Computed values

[r2SCAN+rVV10] C14H11GdN2O11 (P-1): calculated min. direct gap = 2.96 eV
[hybrid DFT (HSE06)] NdMnSbO (P4/nmm) (remark: 4f levels left out): calculated min. direct gap = 1.46 eV, calculated band gap with SOC = 1.00 eV
[r2SCAN+U] BiScCr2O6 (R3): size of the Sc NMR quadrupolar coupling C_Q = 15.1 MHz, maximum scandium nuclear quadrupole resonance (NQR) frequency = 3.24 MHz
[r2SCAN+U] ZnCr2GeO6 (R3): stiffness coefficient c11 = 378 GPa, stiffness coefficient c12 = 168 GPa, stiffness coefficient c13 = 138 GPa, stiffness coefficient c33 = 329 GPa, stiffness coefficient c44 = 98.7 GPa, stiffness coefficient c14 = 6.7 GPa